DFT results

Crystal, Space group, Case, Theory, Result
HfTaS2Se2, C2/m, "2D sheet, 4 layers", HISS, electronic DOS in a window of about ±0.2 eV centered on the Fermi energy 0.328 states/eV per atom
MgScIrNi (1 1 0) surface, F-43m, 6.6 Å film, DFT-PBEsol, electronic DOS in a window of about ±0.2 eV centered on the Fermi energy 0.513 states/eV per atom
BaPtNiAl5 (0 1 0) surface, Imm2, 14.4 Å film, r2SCAN+rVV10, electronic DOS in a window of about ±0.2 eV centered on the Fermi energy 0.379 states/eV per atom
Rh2Al3 (0001) surface, P-3m1, 10.2 Å film, r2SCAN+SOC, electronic DOS in a window of about ±0.2 eV centered on the Fermi energy 0.496 states/eV per atom
Sr3IrN3 (0001) surface, P6_3/m, 10.5 Å film, DFT-PBEsol, electronic DOS in a window of about ±0.2 eV centered on the Fermi energy 0.820 states/eV per atom
TiTaMo3 (1 0 0) surface, Fmm2, 9.5 Å film, DFT-r2SCAN, electronic DOS in a window of about ±0.2 eV centered on the Fermi energy 1.076 states/eV per atom
BaLa2Zn3, P4/mmm, -, r2SCAN+SOC, electronic DOS in a window of about ±0.2 eV centered on the Fermi energy 0.782 states/eV per atom
WReS2Se2, Cm, "sheet, 1 layer", DFT (LDA), electronic DOS in a window of about ±0.2 eV centered on the Fermi energy 0.426 states/eV per atom
CaMgSc2Zn4, R-3m, -, DFT-HSE06, electronic DOS in a window of about ±0.2 eV centered on the Fermi energy 0.425 states/eV per atom
Ta2NbW3, Cmmm, "(010) surface, 13.6 Å film", DFT-PBEsol, electronic DOS in a window of about ±0.2 eV centered on the Fermi energy 0.808 states/eV per atom
Pt4Sn, I4/m, -, DFT-PBEsol, electronic DOS in a window of about ±0.2 eV centered on the Fermi energy 0.744 states/eV per atom
Sc5Pt4Sn (1 1 0) surface, P4/mmm, 9.2 Å film, DFT-PBEsol, electronic DOS in a window of about ±0.2 eV centered on the Fermi energy 0.491 states/eV per atom
Co5NiGa6, -, "(010) film, about 12 Å thick ({110} on the underlying cubic axes), with Fe for the outermost Co", DFT-HSE06, electronic DOS in a window of about ±0.2 eV centered on the Fermi energy 0.223 states/eV per atom; DOS spin polarization near E_F 14.12 %; maximum local spin moment 2.912 μB
ThAsS, P4/nmm, -, r2SCAN+SOC, electronic DOS in a window of about ±0.2 eV centered on the Fermi energy 0.322 states/eV per atom
MgZrSb, I4/mmm, -, LDA (VWN), electronic DOS in a window of about ±0.2 eV centered on the Fermi energy 0.464 states/eV per atom
TaNb3Mo, P-1, -, optPBE-vdW, electronic DOS in a window of about ±0.2 eV centered on the Fermi energy 1.160 states/eV per atom